orthorhombic Ce2ThO6 (cerium thorium oxide) in Immm, orthorhombic | r²SCAN | crystal density 8.12 g/cm³ | decomposition energy (negative if stable) 7 meV per atom | energy of cohesion 7.31 eV per atom
monoclinic Y11MnW12O48 (yttrium manganese tungsten oxide) in P2/m, monoclinic | r2SCAN+U | crystal density 7.17 g/cm³ | decomposition energy (negative if stable) 89 meV per atom
hexagonal CeCuSb (cerium copper antimonide) in P6_3/mmc, hexagonal | r²SCAN | crystal density 7.48 g/cm³ | decomposition energy (negative if stable) 75 meV per atom | energy of cohesion 4.34 eV per atom | DOS at EF 0.15 per eV per atom
orthorhombic BaCa5YBi2AlO6 in Cmcm, orthorhombic | r²SCAN | crystal density 4.74 g/cm³ | decomposition energy (negative if stable) 42 meV per atom | energy of cohesion 5.28 eV per atom
Y3Ni2RhSb3 in P3m1 | r²SCAN | crystal density 7.20 g/cm³ | decomposition energy (negative if stable) 24 meV per atom | energy of cohesion 4.87 eV per atom | DOS at EF 0.35 per eV per atom
triclinic Sr5PbIr4O18 (strontium lead iridium oxide) in P1, triclinic | r²SCAN | crystal density 6.87 g/cm³ | decomposition energy (negative if stable) 27 meV per atom | energy of cohesion 4.99 eV per atom
AgWO4 in P-1 | r2SCAN+U | crystal density 7.69 g/cm³ | decomposition energy (negative if stable) 22 meV per atom
rhombohedral TiGeO3 in R-3, rhombohedral | r2SCAN+U+rVV10 | crystal density 4.05 g/cm³ | decomposition energy (negative if stable) 119 meV per atom
tetragonal Ge2Si in I4/mmm, tetragonal | r²SCAN | crystal density 4.15 g/cm³ | decomposition energy (negative if stable) 112 meV per atom | energy of cohesion 4.03 eV per atom | DOS at EF 0.01 per eV per atom
orthorhombic Tl2CaCdF6 (thallium calcium cadmium fluoride) in Pmma, orthorhombic | r2SCAN+rVV10 | crystal density 6.77 g/cm³ | decomposition energy (negative if stable) 22 meV per atom | energy of cohesion 4.12 eV per atom
CuTe in P4/nmm | r2SCAN+rVV10 | crystal density 7.00 g/cm³ | decomposition energy (negative if stable) -2 meV per atom | energy of cohesion 3.39 eV per atom | DOS at EF 0.51 per eV per atom [measured: CuTe (Pmmn): cohesive energy 578 kJ/mol, or 3 eV per atom (heats of formation); CuTe (orthorhombic, Pmmn): density 7.09 g/cm³ (298 K)]
hexagonal Co2Ir3 intermetallic in P6_3/mmc, hexagonal | r²SCAN | crystal density 17.62 g/cm³ | decomposition energy (negative if stable) 14 meV per atom | energy of cohesion 6.15 eV per atom | DOS at EF 0.65 per eV per atom
cubic Hf2W3Al intermetallic in P-43m, cubic | r²SCAN | crystal density 14.37 g/cm³ | energy of cohesion 6.91 eV per atom | DOS at EF 0.543 per eV per atom
trigonal BaBe2(PO4)2 in P-3, trigonal | r²SCAN | crystal density 3.48 g/cm³ | energy of cohesion 5.92 eV per atom [measured: BaBe2(PO4)2 (minjiangite, P6/mmm): density 3.507 g/cm³ (single crystal, X-ray density)]
monoclinic ZrTi11O24 (zirconium titanium oxide) in Cm, monoclinic | r²SCAN | crystal density 3.81 g/cm³ | decomposition energy (negative if stable) 14 meV per atom | energy of cohesion 6.83 eV per atom
hexagonal BaBe3O4 (barium beryllium oxide) in P-62c, hexagonal | r²SCAN | crystal density 4.39 g/cm³ | decomposition energy (negative if stable) 9 meV per atom | energy of cohesion 6.04 eV per atom